DFT results

1. TS geometry for migration of atomic fluorine into Cu(100), the most weakly bound atom of an adsorbed layer of 10.2 F atoms/nm² (6 per cell), with the others left on the surface, between its most stable site on the surface and that 2.15 to 4.3 Å deep: rev-vdW-DF2 (remark: rough, as the saddle is mainly a motion of other atoms; the saddle leads to a state with another adatom moved) lower of the two F vibrational frequencies perpendicular to the path (host atoms fixed) 207 cm⁻¹, higher frequency of the two F modes orthogonal to the reaction coordinate in a rigid host 368 cm⁻¹
2. single Nb-for-Ni substitution 4.3 Å under the terminating Al plane of NiAl(100): rev-vdW-DF2 Δz of Nb from the topmost clean-surface atoms (positive outward) -4.20 Å, Nb off-centering distance 0.10 Å, nearest-neighbor Nb–Al distance 2.61 Å, nearest-neighbor Nb–Ni distance 2.90 Å, Nb Bader charge -0.98 e, maximal displacement magnitude among host atoms 0.21 Å